Sr2RhAuN (P4/mmm) by HSE => calculated energy gap 0.00 eV
CoAu2Ga2 intermetallic (P3m1) by HISS => calculated energy gap 0.00 eV